First-principles data

InTe monolayer with the GaSe structure on polar monolayer Ga₂Se₃ with the α-In₂Se₃ structure, √3×√3 on 2×2 cells, rotated by 30°, the polar layer strained to fit, as the polar layer's dipole switches from away from GaSe-type InTe to toward it by HSE06-D3(BJ) on r²SCAN+rVV10 geometries (remark: not checked against measurements) -> energy change per unit area 1.16 meV Å⁻², change in the electric potential rise from the lower to the upper vacuum region 2.653 V
monolayer ZrS2 on a polar monolayer of CuGaP2Se6, √3×√3 on 1×1 cells, rotated by 30°, the polar layer strained to fit, as the polar layer's dipole switches from away from ZrS2 to toward it by rev-vdW-DF2 (remark: not checked against measurements; sensitive to the choice of valence shells) -> energy change per unit area -0.75 meV Å⁻²
ML ZrS₂ atop polar ML CuInP₂Se₆, supercell √3×√3 over 1×1, rotated 30°, polar layer adapted to fit, change from the polar dipole pointing away from ZrS₂ to pointing toward ZrS₂ by HSE06-D3(BJ) on r²SCAN+rVV10 geometries (remark: not checked against measurements; probably too large, from the D3 term) -> energy change per unit area -2.20 meV Å⁻²